Calculated properties

When K$_{2}$LiPO$_{4}$ (C2/m) is calculated with DFT-r2SCAN, the elastic tensor component C$_{11}$ is 66.0 GPa, the elastic tensor component C$_{12}$ is 47.1 GPa, the elastic tensor component C$_{13}$ is 30.3 GPa, the elastic tensor component C$_{22}$ is 84.5 GPa, the elastic tensor component C$_{23}$ is 24.9 GPa and the elastic tensor component C$_{33}$ is 95.3 GPa.